Computed values

Compound  Space group  Functional  Calculated min. direct gap [eV]
CuOSY  No. 129  LDA (VWN)  1.540